Computed values

At the HISS+SOC level, Rb2SbF5(001) [Cmcm, no. 63] (10.2 Å thick film) shows a calculated smallest direct gap of 6.188 eV.
At the hybrid DFT (HSE06) level, Ti3Au4 [I4/mmm] shows a density of states within about 0.2 eV of the Fermi level of 0.338 states/eV per atom, a spin polarisation near the Fermi level of 1.76 % and a largest spin moment on one atom of 0.673 μB.
According to HISS, Sc5Bi(010) [Cmmm, no. 65] (13.9 Å thick film) has a calculated band gap of 0.00 eV.
At the DFT (r2SCAN) level, a neutral H interstitial in GeSiC [P1] (48-atom cell, from the pure elements) shows a defect formation energy of 0.28 eV.
At the optB88-vdW level, substitutional Ga on the Si site in Co3Si [P6_3/mmc, no. 194] (substituted fraction x = 1/6) shows a density of states within about 0.4 eV of the Fermi level of 1.420 states/eV per atom, a spin polarisation near the Fermi level of -45.84 %, a net spin moment of the cell of 17.59 μB and a largest spin moment on one atom of 1.031 μB.
According to r2SCAN+D3(BJ)-ATM, Lu2ZrO5(110) [Cmcm, no. 63] (7.6 Å thick film) has an electron affinity of 1.67 eV.
According to DFT (PBEsol), RhAl3 [P6_3/mmc, no. 194] has a density of states within about 0.2 eV of the Fermi level of 0.211 states/eV per atom, a shear modulus (Hill average) of 56.21 GPa, a Young's modulus (Hill average) of 149.2 GPa, an elastic constant C11 of 234.4 GPa, an elastic constant C12 of 163.2 GPa and an elastic constant C13 of 48.14 GPa.
At the DFT (PBEsol) level, YNi2Ge [P63/mmc] shows a density of states within about 0.2 eV of the Fermi level of 0.640 states/eV per atom, a shear modulus (Hill average) of 50.89 GPa, a Young's modulus (Hill average) of 131.3 GPa, an elastic constant C11 of 242.4 GPa, an elastic constant C12 of 105.8 GPa and an elastic constant C13 of 65.17 GPa.